crystal  space group  case  method  remark  result
MgHg2S3  Cc  -  LDA  doubtful: it includes the strain energy of another functional's geometry  ΔE_f -0.82 eV atom⁻¹
La2LuO3  P-3m1  -  GGA-PBEsol  -  atomic volume 15.1 Å³ per atom
BaGaPO  P3m1  -  TM  -  theoretical electronic band gap 1.66 eV
Al4AsSb3  P3m1  -  PET-OMat-S (machine-learned potential)  -  Voigt–Reuss–Hill shear modulus 29.37 GPa; aggregate Young's modulus Y (VRH) 74.01 GPa; single-crystal elastic constant C11 92.80 GPa; single-crystal elastic constant C12 35.00 GPa; single-crystal elastic constant C13 24.07 GPa; single-crystal elastic constant C33 110.5 GPa
ordered Ta4Al0.5Ga0.5Ge  P422  ε_biax = -2.4% in the (001) plane  r²SCAN  -  strain perpendicular to the (001) plane 2.396 %
AcLaTl2Se2S2  P2/m  -  HSE12  -  theoretical direct band gap 2.933 eV
GaAl6P4As3  R3m  ε_biax = +2% in the (11-20) plane  GGA-PBEsol  without LO-TO splitting  highest optical phonon frequency at Γ 444 cm-1
Ca4RuIrRh2N4  Fmmm  -  HSE03+SOC  -  atomic volume 16.0 Å³ per atom